Calculated properties

r2SCAN gives Zr2MoPd in Fm-3m (partner: sapphire(0001), face: (0 0 1)) a work of adhesion to sapphire(0001) by r2SCAN of 1.71 J/m².
r2SCAN gives FeCo2Ge3 in Cmmm (partner: sapphire(0001), face: (0 0 1)) a work of adhesion to sapphire(0001) by r2SCAN of 0.90 J/m².
r2SCAN predicts that CaPdCu4 in Cmmm (partner: sapphire(0001)) has a work of adhesion to sapphire(0001) by r2SCAN of 1.57 J/m².
r2SCAN predicts that Ca2MgNi16 in R3m has a work of adhesion to sapphire(0001) by r2SCAN of 1.54 J/m² and a wetting ratio with sapphire(0001) by r2SCAN of 0.42.